First-principles data

| Compound | Space group | Method | Result |
|---|---|---|---|
| AlTeBr | P21/c | r2SCAN+rVV10 shifted to the HSE06 gap | refractive index at 589 nm (nearly perpendicular to the bc plane) 2.23; refractive index at 589 nm (at 4° from c) 2.39; refractive index at 589 nm (along b) 2.40 |
| RbOsCl2F6 | Pmmn | r2SCAN+rVV10 shifted to the HSE06 gap | refractive index at 589 nm (along a) 1.56; refractive index at 589 nm (along b) 1.68; refractive index at 589 nm (along c) 1.54 |
| NaNpCl$_{5}$ | C2/c | r2SCAN+rVV10 shifted to the HSE06 gap | refractive index at 589 nm (at 6° from c) 1.71; refractive index at 589 nm (along b) 1.78; refractive index at 589 nm (nearly perpendicular to the bc plane) 1.79 |
| C17H15BrO3 | P-1 | r2SCAN+rVV10 shifted to the HSE06 gap | refractive index at 589 nm (at 34° from c) 1.75; refractive index at 589 nm (at 45° from a) 1.95; refractive index at 589 nm (nearly perpendicular to the ac plane) 2.45 |
| CsAgBaBr$_{4}$ | P2$_{1}$/m | r2SCAN+rVV10 shifted to the HSE06 gap | refractive index at 589 nm (along b) 1.83; refractive index at 589 nm (at 39° from a) 1.85; refractive index at 589 nm (at 19° from c) 1.88 |
| CsNaFe$_{2}$Br$_{8}$ | P$\bar{1}$ | r2SCAN+U+rVV10 shifted to the HSE06 gap | refractive index at 589 nm (at 16° from a) 1.90; refractive index at 589 nm (nearly perpendicular to the ac plane) 1.92; refractive index at 589 nm (at 26° from c) 1.94 |
| MgInGaS$_{4}$ | Imma | r2SCAN shifted to the HSE06 gap | refractive index at 589 nm (along a) 2.68; refractive index at 589 nm (along b) 2.68; refractive index at 589 nm (along c) 2.75 |
| Cu$_{2}$ZnSiSe$_{3}$S | Cm | r2SCAN shifted to the HSE06 gap | refractive index at 589 nm (at 4° from a) 2.86; refractive index at 589 nm (along b) 2.92; refractive index at 589 nm (nearly perpendicular to the ab plane) 3.07 |
| C$_{40}$H$_{32}$N$_{2}$O$_{2}$ | C2 | r2SCAN+rVV10 shifted to the HSE06 gap | refractive index at 589 nm (at 39° from a) 1.80; refractive index at 589 nm (along b) 2.02; refractive index at 589 nm (at 48° from c) 2.06 |
| CuCo2Cl6 | C2/c | r2SCAN+U+rVV10 shifted to the HSE06 gap | refractive index at 589 nm (along b) 1.89; refractive index at 589 nm (at 7° from c) 1.95; refractive index at 589 nm (nearly perpendicular to the bc plane) 2.16 |
| C$_{6}$H$_{4}$N$_{4}$O$_{2}$Zn | P2$_{1}$2$_{1}$2$_{1}$ | r2SCAN+rVV10 shifted to the HSE06 gap | refractive index at 589 nm (along a) 1.70; refractive index at 589 nm (along b) 1.67; refractive index at 589 nm (along c) 2.10 |
| Na2Ni(SeO4)2·2H2O | P-1 | r2SCAN+U shifted to the HSE06 gap | refractive index at 589 nm (at 25° from a) 1.69; refractive index at 589 nm (at 37° from c) 1.70; refractive index at 589 nm (at 45° from b) 1.71 |